Computed values

1. Nb₂WMo (space group F-43m): PET-OMAD-S (machine-learned potential) compression modulus 210 GPa
2. CaHgO2 (space group R-3m): PET-OMAD-S (machine-learned potential) compression modulus 74 GPa
3. AgCuAl (space group P-6m2): SevenNet-0 (machine-learned potential) compression modulus 111 GPa
4. CuHg₂GaSe₄ (space group I-4): PBEsol compression modulus 60 GPa
5. Ti₃Zn (space group Pm-3n): HSE06 compression modulus 121 GPa
6. LaAu₂Ga₂ (space group I4/mmm): PET-OMat-S (machine-learned potential) compression modulus 83 GPa
7. ScMoFe4 (space group F-43m): PBEsol compression modulus 126 GPa
8. Ca2Ga3 (space group Immm): PBEsol compression modulus 48 GPa